Simulation summary

When the point defect Hf(Ge) in zinc-blende GeSi (ordered structure, neutral charge state, off-center Hf) is calculated with HSE06 (partly with r2SCAN force constants) + T-matrix (remark: not checked against measurements; from a small supercell, whose images affect the defect strongly; the real, disordered material conducts heat much less well), the ν_res for phonon scattering is 1.4 THz.
We ran r²SCAN on a Ga atom (with a share of the trapped electrons; neighbours O at 1.89, 1.90 and 1.93 Å; nearest metal Zn at 2.42 Å; 3.73 Å from the defect) at interstitial H (charge -1; as a hydroxyl; nearest metals Zn at 2.4 Å, Zn at 2.6 Å, In at 2.8 Å, Zn at 3.2 Å and In at 3.3 Å) in amorphous InGaZnO4 with a low mass density of 5.53 g cm⁻³ (remark: such values missed their lab check; a learned potential made the glass; metals trap two of the electrons, and in HSE06 such forms are almost never as stable as charge +1) and found that its C_Q (e²qQ/h) of ⁷¹Ga is -22.4 MHz and its ηQ is 0.20.
We ran r2SCAN-D4//ωB97X-D3(BJ) on gas-phase SiFBrI fragmenting into SiFI and atomic bromine (remark: not checked against measurements) and found that its bond strength (BDE, 0 K) is 2.48 eV.
We ran r2SCAN + SOC + Boltzmann transport with a constant mean free path on half-Heusler MgPdSb (r2SCAN lattice parameters and atomic positions) (remark: not checked against measurements) and found that its orbital magnetoresistance with the field perpendicular to the current (three-axis average, field × mean free path = 100 T nm) is 0.51 %, its orbital magnetoresistance with the field perpendicular to the current (three-axis average, field × mean free path = 1000 T nm) is 19 %, its orbital magnetoresistance with field parallel to current (average of three axes, B times mean free path = 100 T nm) is 0.51 % and its orbital magnetoresistance with field parallel to current (average of three axes, B times mean free path = 1000 T nm) is 15 %.
When an O atom (bonded to 2 In and 1 Ga; 3.92 Å from the defect) at an O vacancy (charge +2; the missing O was bonded to 1 In and 2 Ga; nearest metals Ga at 2.1 Å, In at 2.1 Å, Ga at 2.2 Å, Ga at 2.6 Å and Ga at 3.4 Å) in amorphous In-Ga-O with In:Ga = 1:2 is calculated with r²SCAN (remark: not checked against measurements; a learned potential made the glass; includes a lasting rearrangement of the glass; without the cell's charged background, about 0.2 eV higher per unit of positive charge; with the core hole its sign may differ), the initial-state O 1s core-level shift (CLS) from the mean O binding energy in the defect-free film is -0.17 eV and the O 1s BE shift (initial state only, same atom, defective minus pristine) is 0.28 eV.
When gaseous CuS (name: copper monosulfide) is calculated with ωB97X-D3(BJ), the zero-point energy EZP is 0.024 eV and the harmonic frequency is 395 1/cm.
When F atom loss from gas-phase AlHFCl⁻ to give AlHCl⁻ is calculated with ωB97M-V//ωB97X-D3(BJ) (remark: not checked against measurements), the ΔE of dissociation at 0 K is 5.72 eV.
When the reactant complex of the gas-phase reaction Al(CH3)3 + SiF(OH)(OSiH3)2 → Al(OSiF(OSiH3)2)(CH3)2 + CH4 (singlet; second reactant: a molecular model of a silanol beside a fluoride; surface modeled: silica) is calculated with PBE0-D3(BJ)//ωB97X-D3(BJ) (remark: not checked against measurements), the enthalpy at 298 K with respect to the infinitely separated reactants is -69.0 kJ mol⁻¹.
We ran r2SCAN+rVV10 on the reaction [C4H9S]* + InMe3 → Me* + [C4H9S]InMe2* (InMe3 = trimethylindium) at a full inhibitor layer of butanethiol (bound by BuSH → C4H9S* + ½ H2; 5.9 per nm²), less one molecule per cell, on bare molybdenum(110) (1.54 nm² supercell) (remark: not checked against measurements; other bonds change too; the separated products may be too high) and found that its reaction energy from the separated reactants to the separated products is 1.74 eV.
When [MoF6]− in water (octahedral, S = 1/2) is calculated with B3LYP-D4/C-PCM with no outer waters, the highest harmonic vibrational frequency is 658 1/cm.
When Rh(CH2CHCH2)3(ads) → Rh(CH2CHCH2)2(ads) + CH2CHCH2(ads) on O-covered Rh(111), initial O coverage 10.2 atoms nm⁻² (surface cell area 1.57 nm²) is calculated with harmonic transition-state theory on RPBE//rev-vdW-DF2 (remark: the path may rise further; any barrier to entering the layer is left out; only an estimate, as no saddle converged; may be too fast, as any rise to the separated fragments isn't counted), the log10 of the unblocked reaction probability per gas-surface encounter at 300 °C (no blocking by the layer) is -11.6.
When interstitial-type O defect near the boundary of non-crystalline HfO2 on non-crystalline In3GaZn2O8 (5.9 Å deep in the a-HfO2 layer measured from interface 1, with bonds to 2 Hf and 1 O when charged +2, and to 3 Hf when charged -2) is calculated with HSE06 (remark: one site in one model; a metastable level; the glass itself may hold the carrier; this method missed its lab check), the (0/-1) charge transition level above the a-In3GaZn2O8 VBM is 1.77 eV, the conduction band minimum of amorphous In3GaZn2O8 minus the (0/-1) charge transition level is 0.50 eV, the (0/-1) charge transition level above the a-HfO2 VBM is 2.24 eV and the conduction band minimum of amorphous HfO2 minus the (0/-1) charge transition level is 3.31 eV.
When one titanium atom incorporated on the aluminum sublattice of IrAl at 4.4 Å below the Al/Ir-terminated (110) face is calculated with BEEF-vdW on rescaled rev-vdW-DF2 geometries (remark: the same calculation in rev-vdW-DF2 missed its lab check on pure metals), the substitution energy of Ti for Al relative to bulk Ti and bulk Al is 0.05 eV.
When a surface Ti atom (bonded to H and 8 Si, and to C and In of the adsorbate; level with the adsorbate-free surface's top heavy atom) beside reacted InMe3 (split into C2H6In (on Si and Ti) and CH3 (on Si)) on bare (001) surface of C54-TiSi2 (surface concentration Γ = 0.64 nm⁻²) is calculated with RPBE ΔSCF on r2SCAN+rVV10 geometries (remark: its lab check passed, but had no case like this; the thin slab distorts; the surface is metastable, as it has a lower form; other products may be lower), the Ti 2p3/2 binding energy shift relative to the substrate peak is 0.63 eV.
We ran PBEsol on the band of the O-H stretch of weakly hydrogen-bonded OH bonded to Si (2 modes per cell) at the reacting site before the step O-H* + Mo(NtBu)2(NMe2)2 → O-Mo(NtBu)2(NMe2)* + HNMe2 on α-cristobalite SiO2(101) with 4.9 single silanols per nm² (1.6 nm² cell) (remark: not checked against measurements; rough, from few k-points) and found that its IR intensity per cell summed over both in-plane directions is 1100 km/mol.
When aqueous [Nb(O2)3(H2O)]⁻ (roughly capped octahedral, singlet, ligand bound by 6 O; ligand, in any protonation state: peroxide) is calculated with B3LYP-D4/C-PCM with no outer waters, the min. Nb–O bond length (ligand O) is 1.949 Å, the longest bond length from Nb to the ligand's O is 2.005 Å and the Nb–OH2 bond length is 2.229 Å.
We ran PBEsol ΔSCF on HSE06 geometries on a Si atom (bonded to 1 O at 1.64 Å and 3 Si at 2.32 to 2.35 Å; 3.0 Å from the defect's centre; 2.4 Å into the Si from the interface) at a regular Si-Si bond with added H (charge 0; spin moment 1 μB; 0.5 Å into the Si from the interface) in a stack of SiO2 on Si(001) (model 3) (remark: atoms' shifts narrowly missed their lab check; one small model of the interface; the passivant doesn't stay bonded at the defect; the named bond stays whole, and another breaks; the frozen core made Si's shifts 12% too large in test molecules) and found that its initial-state component of the Si 2p CLS vs. the same atom in the defect-free cell is 0.03 eV and its final-state contribution to the Si 2p core-level shift relative to the same atom without the defect is 0.00 eV.
We ran rev-vdW-DF2//r2SCAN+rVV10 on the reaction CH3* + H* → CH4(g) (recombinative desorption) at neighbouring atoms of two dimers in one row (Si-CH3 and Si-H) on otherwise H-terminated Si(001)-(2×1) (2.36 nm² surface cell) (remark: not checked against measurements; a state with two lone dangling bonds may have a lower, spin-polarized form) and found that its reaction energy to the separated products is 2.06 eV, its reaction energy with products still adsorbed is 1.95 eV and its ΔE_des of the gaseous product is 0.11 eV.
When the coherent twin interface on the (111) plane in CdTe [F-43m] (rotational twin, 3% out-of-plane tensile strain, constant-stress energetics (work against the stress included)) is calculated with r²SCAN, the dilatation normal to the fault plane is 0.007 Å and the fault-induced potential step ΔV (electron potential energy), crossing towards the cation face is 0.006 eV.
We ran ωB97M-V//r2SCAN+rVV10 on HfI4 adsorbed on a full inhibitor layer of ethanol (bound by EtOH + OH* → C2H5O* + H2O; 5.9 per nm²), less one molecule per cell, on a-HfO2 with an OH site density of 6.7 sites/nm² (1.19 nm² supercell) (remark: not checked against measurements; one patch of a glass that a learned potential made) and found that its E_ads of the molecule (negative = bound) is -0.93 eV.
We ran PBE0-D3(BJ)//ωB97X-D3(BJ) on the gas-phase dissociative electron attachment e⁻ + Zr(SiMe3)Cl3 → Zr(SiMe3)Cl2⁻ + Cl (remark: not checked against measurements) and found that its thermodynamic energy threshold E_thr at 0 K is 3.66 eV.
We ran ωB97X-D3(BJ) on the ligand-exchange pathway from TiBr4 + AlCl3 to TiBr3Cl + AlBrCl2 in the gas phase and found that its length of the first reactant's titanium–bromine bond undergoing reaction is 2.30 Å, its MBO of the reacting Ti–Br bond in reactant 1 is 1.24, its Hirshfeld atomic charge on titanium in reactant 1 is 0.30 e, its reacting Al-Cl bond distance in reactant 2 is 2.07 Å, its Mayer bond order of the reacting Al-Cl bond in the second reactant is 1.27 and its Hirshfeld charge of the aluminum atom in the second reactant is 0.54 e.
When interstitial H in amorphous In-Ga-Zn oxide (In:Ga:Zn = 1:3:6) (154-atom sample no. 1, Fermi level at the conduction band minimum, against ½H2) is calculated with r²SCAN (remark: a learned potential made the glass; the activation energy is too high, to judge by measurements), the sum of the lowest formation energy and the long-range migration barrier, charge +1 is 0.26 eV.
We ran optB88-vdW//rev-vdW-DF2 on SiH2Cl* on mixed Ru/Si-terminated RuSi(110) (CsCl structure) (remark: the same calculation in rev-vdW-DF2 missed its lab check) and found that its formation energy relative to SiH4(g), HCl(g) and H2(g) is -2.14 eV.